First-principles data

The reaction SiCl2(g) + H* → SiHCl2* (insertion in a surface bond) at a surface Si atom on H-covered 3C-SiC(001)-2×1 (1.52 nm² cell) was studied in ωB97M-V//r2SCAN+rVV10 (remark: not checked against measurements), where its energy barrier measured from the adsorbed state equals 0.83 eV, its ΔE‡ measured from the infinitely separated reactants equals 0.39 eV, its reverse barrier equals 1.92 eV and its overall energy barrier (largest rise from any state to a later one) equals 0.83 eV.